Fe2Co4SiAs(1 1 2) [P4/mmm]; RPBE (remark: relaxed again to a c axis 10% longer than its try's); DFT (RPBE) adsorption energy for H*: -0.58 eV; OH adsorption energy using the revised PBE functional of Hammer, Hansen and Nørskov: -0.09 eV; ΔE(*H) − ΔE(*OH) (GGA-RPBE): -0.49 eV
ThPtSn [F-43m]; r²SCAN; ρ_calc: 11.55 g/cm³; formation energy ΔEcp relative to the most competing phases: -110 meV atom⁻¹; E_coh: 6.14 eV per atom
CaCu3Al2 [P6/mmm]; r²SCAN; volume per atom: 16.0 Å3/atom
Lu2FeIr5B2(1 0 1) [P4/mbm]; r²SCAN; work function Φ: 3.69 eV
Rb2SrCa6 [P-3m1]; r2SCAN+rVV10; computed energy band gap: 0.00 eV
Sr3RhSn3 [C2/m]; r²SCAN; formation energy: -0.73 eV per atom
Ba3Sc2H6O3 [R-3c]; r²SCAN; net magnetic moment μ: 0.00 Bohr magnetons per atom
Ir4B3 [Immm]; r²SCAN; net magnetic moment μ: 0.00 Bohr magnetons per atom